Calculated properties

With PBEsol+DMFT at 600 K with a fixed double counting, paramagnetic, we obtain for Mo6NbS8 (#148) (double counting: fixed, bands: pbesol, kelvin: 600) a DMFT spectral gap in the paramagnetic state of 0.0 eV, a DMFT mass enhancement of 2.75, a Sommerfeld constant per formula unit calculated within DMFT of 52.6 mJ/(mol K²), a maximum persistent local magnetic moment along one axis in the paramagnetic state (DMFT) of 1.49 μ_B and a largest single-axis instantaneous local moment from dynamical mean-field theory of 2.10 μ_B. In the lab, Mo6NbS8 (Chevrel phase, R-3) shows a band gap of 0 eV (a metal, no gap).

With r2SCAN+DMFT at 600 K with no U on the anions and a fixed double counting, paramagnetic, we obtain for Cr9Te (P4/nmm) (double counting: fixed, bands: r2scan, kelvin: 600) a DMFT spectral gap in the paramagnetic state of 0.0 eV, a maximum persistent local magnetic moment along one axis in the paramagnetic state (DMFT) of 1.42 μ_B and a largest single-axis instantaneous local moment from dynamical mean-field theory of 2.52 μ_B.

Calculations on Co2Mo5N8 (P2/c) (double counting: fixed, bands: r2scan, kelvin: 600) with r2SCAN+DMFT at 600 K with a fixed double counting, paramagnetic yield a DMFT spectral gap in the paramagnetic state of 0.0 eV, a maximum persistent local magnetic moment along one axis in the paramagnetic state (DMFT) of 0.81 μ_B and a largest single-axis instantaneous local moment from dynamical mean-field theory of 1.75 μ_B.

Calculations on NbSe3 (#11) with PBEsol+DMFT at 600 K with a fixed double counting, paramagnetic yield a DMFT spectral gap in the paramagnetic state of 0.0 eV, a DMFT mass enhancement of 1.10, a Sommerfeld constant per formula unit calculated within DMFT of 1.6 mJ/(mol K²), a largest single-axis instantaneous local moment from dynamical mean-field theory of 1.68 μ_B and a maximum persistent local magnetic moment along one axis in the paramagnetic state (DMFT) of 0.10 μ_B. When NbSe3 (P21/m) is measured, the band gap is 0 eV (a metal, no gap).

Calculations on TiTa2Co9 (P4/mmm) (double counting: fixed, bands: r2scan, kelvin: 600) with r2SCAN+DMFT at 600 K with a fixed double counting, paramagnetic yield a DMFT spectral gap in the paramagnetic state of 0.0 eV, a DMFT mass enhancement of 1.42, a maximum persistent local magnetic moment along one axis in the paramagnetic state (DMFT) of 0.19 μ_B and a largest single-axis instantaneous local moment from dynamical mean-field theory of 1.58 μ_B.

With PBEsol+DMFT at 600 K with a fixed double counting, paramagnetic, we obtain for Ti8Fe16AlSi7 (Fm-3m) (double counting: fixed, bands: pbesol, kelvin: 600) a DMFT spectral gap in the paramagnetic state of 0.0 eV, a DMFT mass enhancement of 1.31, a Sommerfeld constant per formula unit calculated within DMFT of 34.3 mJ/(mol K²), a maximum persistent local magnetic moment along one axis in the paramagnetic state (DMFT) of 0.11 μ_B and a largest single-axis instantaneous local moment from dynamical mean-field theory of 1.61 μ_B.

Calculations on Al2Co2Ge2Mn2Sr (#99) (double counting: fixed, kelvin: 600) with r2SCAN+DMFT at 600 K with a fixed double counting, paramagnetic yield a DMFT spectral gap in the paramagnetic state of 0.0 eV and a largest single-axis instantaneous local moment from dynamical mean-field theory of 3.10 μ_B.

With PBEsol+DMFT at 600 K with a fixed double counting, paramagnetic, we obtain for Rb4MgTi4Te9 (R3m) (double counting: fixed, kelvin: 600) a DMFT spectral gap in the paramagnetic state of 0.0 eV, a DMFT mass enhancement of 2.20, a Sommerfeld constant per formula unit calculated within DMFT of 159.2 mJ/(mol K²), a maximum persistent local magnetic moment along one axis in the paramagnetic state (DMFT) of 0.95 μ_B and a largest single-axis instantaneous local moment from dynamical mean-field theory of 1.67 μ_B.